First-principles data

[DFT-r2SCAN] CsYbGaSe3 (space group Cmcm): formation enthalpy = -1.50 eV atom⁻¹
[DFT-r2SCAN] Li2SrRuSi (space group P4/nmm): formation enthalpy = -0.36 eV atom⁻¹
[DFT-r2SCAN] Mn4Fe6Hg3 (space group P-4m2): formation enthalpy = 0.07 eV atom⁻¹
[r2SCAN+rVV10] Os2SiS3 (space group P-1): formation enthalpy = -0.42 eV atom⁻¹